## monoclinic La₂Fe₃O₇ (P2₁)
DFT-r2SCAN results
largest atomic magnetic moment: 3.54 μB
μ_0M_s: 0.00 T
FM stabilisation energy against the most favourable competing order: -133 meV per magnetic atom

## KLaFe12O20 (F23)
r2SCAN+U results
enthalpy of formation: -1.7 eV atom⁻¹

## LiTlS2 (P-3m1)
DFT-HSE06 results
calculated smallest direct gap: 1.99 eV

## orthorhombic EuPtTiTe₅ (Cmmm)
DFT-r2SCAN results
calculated E_gap: 0.0 eV

## orthorhombic MgReN₃ (Cmme)
DFT-r2SCAN results
mass density: 4.62 g/cm3
cohesive energy: 5.08 eV atom⁻¹

## monoclinic Tl₂MoO₆ (P2₁/c)
DFT-r2SCAN results
enthalpy of formation: -1.4 eV atom⁻¹

## orthorhombic Fe₂SBr₂ (Ibam)
r2SCAN+rVV10 results
magnetic moment: 0.0 Bohr magnetons per atom

## hexagonal Na₂FeAlMo₂O₁₀ (P6̄m2)
DFT-r2SCAN results
bulk elastic modulus: 73 GPa

## Tb₂Ru₂O₇ pyrochlore
DFT-r2SCAN results
enthalpy of formation: -2.5 eV atom⁻¹

## CoPtGa2O6 (Pna21)
r2SCAN+U results
enthalpy of formation: -1.5 eV atom⁻¹

## tetragonal RhVS₄ (P4₁)
HSE06+D3 results
calculated E_gap: 1.4 eV

## tetragonal Pb₂ZrTiO₆ (P4mm)
r2SCAN+rVV10 results
magnetic moment: 0.0 Bohr magnetons per atom